OH-terminated amorphous Al2O3 (7.2 groups/nm²) bearing Ru(dmbd)(CO)2* formed from Ru(dmbd)(CO)3 by CO elimination, reaction Ru(dmbd)(CO)2* + H2 → RuH(CO)2(dmbd·H)*, cell footprint 1.11 nm², gas pressure set to 10 Pa / transition-state theory on HSE06-D3(BJ)//r2SCAN+rVV10 (remark: not checked against measurements; a higher saddle may lie on the way; an unconfirmed saddle; from a constrained structure, not a true saddle; one patch of a glass that a learned potential made; the product can fall back, so it assumes a further step that takes 1 s; the slab has a lower form) / log10 of the net rate per site in s⁻¹, ignoring competing reactions (150 °C) -7.9 / log10 of the net rate per site in s⁻¹, ignoring competing reactions (250 °C) -8.1 / log10 of the net rate per site in s⁻¹, ignoring competing reactions (350 °C) -8.4 / log10 of the net rate per site in s⁻¹, ignoring competing reactions (450 °C) -8.6
clean Ru(0001), reaction Hf(OtBu)4 → Hf(OtBu)3* + OtBu* (Hf(OtBu)4 = tetrakis(tert-butoxo)hafnium) at a full inhibitor layer of pyridine (bound by pyridine → pyridine*; 2.5 per nm²), less one molecule per cell,, cell footprint 1.57 nm², gas pressure set to 10 Pa / transition-state theory on rev-vdW-DF2//r2SCAN+rVV10 (remark: not checked against measurements; from a constrained structure, not a true saddle; the product can fall back, so it assumes a further step that takes 1 s; with estimated vibrations) / log10 of the net rate per site in s⁻¹, ignoring competing reactions (150 °C) -9.6 / log10 of the net rate per site in s⁻¹, ignoring competing reactions (250 °C) -11.1 / log10 of the net rate per site in s⁻¹, ignoring competing reactions (350 °C) -12.2
a-SiO2 slab with 4.1 surface OH per nm², reaction [C3H8Si]H* + RuO4 → [C3H8Si]ORuO2(OH)* at a full inhibitor layer of (dimethylamino)trimethylsilane (bound by SiMe3(NMe2) + H* → SiC3H9* + C2H7N; 2.8 per nm²), less one molecule per cell,, cell footprint 1.45 nm², gas pressure set to 10 Pa / transition-state theory on r2SCAN+rVV10 (remark: not checked against measurements; one patch of a glass that a learned potential made; the slab has a lower form; with estimated vibrations) / log10 of the net rate per site in s⁻¹, ignoring competing reactions (150 °C) -9.5 / log10 of the net rate per site in s⁻¹, ignoring competing reactions (250 °C) -7.7 / log10 of the net rate per site in s⁻¹, ignoring competing reactions (350 °C) -6.7
clean W(110), reaction Mo(CO)6 → Mo(CO)5* + CO* at a full inhibitor layer of butylphosphonic acid (bound by BuPO3H2 → PC4H10O3* + ½ H2; 5.4 per nm²), cell footprint 1.48 nm², gas pressure set to 10 Pa / transition-state theory on r2SCAN+rVV10 (remark: not checked against measurements; a structure isn't fully relaxed; an inhibitor lifts off the surface, over an unknown barrier; from a constrained structure, not a true saddle; includes a rearrangement of the surface; the final products' energy is unknown; the inhibitors move aside, over an unknown barrier; with estimated vibrations) / log10 of the net rate per site in s⁻¹, ignoring competing reactions (150 °C) -60.5 / log10 of the net rate per site in s⁻¹, ignoring competing reactions (250 °C) -49.5 / log10 of the net rate per site in s⁻¹, ignoring competing reactions (350 °C) -41.9
a-HfO2 slab with 6.7 surface OH per nm², reaction OH* + Hhfac → hfac* + H2O (Hhfac = hexafluoroacetylacetone (enol)), cell footprint 1.19 nm², gas pressure set to 10 Pa / transition-state theory on r2SCAN+rVV10 (remark: this method missed its lab check on sticking probabilities; one patch of a glass that a learned potential made; other bonds change too; with estimated vibrations) / log10 of the net rate per site in s⁻¹, ignoring competing reactions (150 °C) 4.2 / log10 of the net rate per site in s⁻¹, ignoring competing reactions (250 °C) 4.2 / log10 of the net rate per site in s⁻¹, ignoring competing reactions (350 °C) 3.0 / log10 of the net rate per site in s⁻¹, ignoring competing reactions (450 °C) 2.5
amorphous Si3N4 with 4.3×10¹⁴ cm⁻² NH2 and 4.3×10¹⁴ cm⁻² NH, reaction N-H* + Hf(NMe2)4 → N-Hf(NMe2)3* + HNMe2 (Hf(NMe2)4 = tetrakis(dimethylamido)hafnium) at a full inhibitor layer of methanesulfonic acid (bound by MeSO3H + NH2* → CH3SO3* + NH3; 3.4 per nm²), less one molecule per cell,, cell footprint 1.16 nm², gas pressure set to 10 Pa / transition-state theory on rev-vdW-DF2//r2SCAN+rVV10 (remark: not checked against measurements; its edge-sharing tetrahedra may be unusually reactive; one patch of a glass that a learned potential made; the slab has a lower form; with estimated vibrations) / log10 of the net rate per site in s⁻¹, ignoring competing reactions (150 °C) -15.8 / log10 of the net rate per site in s⁻¹, ignoring competing reactions (250 °C) -14.2 / log10 of the net rate per site in s⁻¹, ignoring competing reactions (350 °C) -13.2